First-principles data

compound	system	method	minimum Ru-C distance to the leaving ligand in the reactant [Å]	maximum Ru-C distance to the leaving ligand in the reactant [Å]	summed Wiberg-Mayer bond order to the departing ligand	net Bader charge on the leaving group in the reactant [e]	De (frozen fragment geometries) [kJ mol⁻¹]
gas-phase reaction Ru(C6H6)(chd) → Ru(C6H6) + chd	chd: 1,3-cyclohexadiene	PBE0-D3(BJ)	2.120	2.149	1.97	-0.41	541